Calculated properties

## O dangling bond on an O with a single Hf neighbor near the interface of amorphous HfO2 on single-layer WSe2, a-HfO2 side of interface 1, d = 1.3 Å
r²SCAN+rVV10 results
remark: one site in one model; a metastable level in HSE06; the same calculation in HSE06 missed its lab check
defect level (+1/0) above the valence band edge of monolayer WSe2: 0.12 eV

## an O dangling bond (backed by one Al) near the interface of amorphous Al2O3 on monolayer WSe2, 1.2 Å into the amorphous Al2O3 from interface 2
HSE06+D3(BJ) results
remark: one site in one model; one charge is only metastable; the defect moves or rebonds away from this site; this method missed its lab check
defect level (0/-1) above the valence band edge of monolayer WSe2: -1.31 eV
transition level below conduction band of monolayer WSe2 (0/-1): 3.06 eV
Fermi level above the amorphous Al2O3 VBM at which charge states 0 and -1 have equal formation energy: 0.91 eV
thermodynamic transition level (0/-1), energy below the conduction band minimum of amorphous Al2O3: 4.53 eV